First-principles data

| crystal | space group | theory | calculated E_gap [eV] |
|---|---|---|---|
| CsRbKAuPb3Sn | Pc | DFT-r2SCAN | 0.82 |